Calculated properties

Crystal  System  Theory  Remark  Uncorrected ΔEH vs. stoichiometric interface and H2 (0 K) [eV per H added]
parallel-plate capacitor of wurtzite-type AlN(0001) with both Pt(111) plates grounded  8 cation planes thick, fcc Pt strained to fit the film, abrupt single-domain model, with 1/3 H added for each outermost cation at its top interface, polarized toward the top interface  PBEsol with a finer k-mesh on r2SCAN+rVV10 geometries  not checked against measurements; an electrode reconstructed; an electrode reconstructed in the reference capacitor; includes any change in the interface's reconstruction  0.06